At the r²SCAN level, La$_{2}$O$_{2}$Sc$_{4}$Sn$_{3}$ (No. 139) shows a number of electrons in occupied 5d states per La atom of 2.1, an occupied La 5d band centre relative to E$_{F}$ of -2.05 eV, a number of electrons in occupied 4f states per La atom of 0.1, an occupied La 4f band centre relative to E$_{F}$ of -1.63 eV, a number of electrons in occupied 3d states per Sc atom of 1.6 and an occupied Sc 3d band centre relative to E$_{F}$ of -2.64 eV.

At the r²SCAN level, FeMo$_{3}$Nb$_{6}$ (No. 11) shows an atomic volume of 16.6 Å^3/atom.

According to r²SCAN, GaIrS$_{2}$Sn (No. 8) has a number of electrons in occupied 5d states per Ir atom of 8.0, an occupied Ir 5d band centre relative to the VBM of -2.25 eV, a number of electrons in occupied 3p states per S atom of 4.5 and an occupied S 3p band centre relative to the VBM of -3.99 eV.

According to r²SCAN, ZrPtCuZn (F-43m) has a heat of formation of -0.59 eV/atom.

At the r²SCAN level, FeNiPtTi (No. 47) shows a magnitude of the spin contribution to the titanium magnetic moment in the presence of SOC of 0.70 μB, a magnitude of the spin contribution to the iron magnetic moment in the presence of SOC of 2.60 μB, a magnitude of the spin contribution to the nickel magnetic moment in the presence of SOC of 0.28 μB and a net μ$_{spin}$ (SOC) of 1.89 μB per formula unit.

According to r2SCAN+rVV10, Fr2RbAmCl6 (Fm-3m) has a Bader volume averaged over Fr sites of 49.5 Å³, a Bader volume averaged over Rb sites of 25.2 Å³, a Bader volume averaged over Am sites of 19.2 Å³ and a Bader volume averaged over Cl sites of 38.0 Å³.

At the r²SCAN level, monoclinic PrMo2SbO9 (C2/c) shows a conduction-band effective mass along the [10$\bar{1}$] axis of 2.7 m_e, an effective mass m$_{n}$* for electrons 12° away from [101] of 3.7 m_e and an effective mass of electrons along the crystallographic b axis of 4.5 m_e.

At the r²SCAN level, AcF$_{4}$Fr (No. 123) shows a heat of formation of -3.96 eV/atom.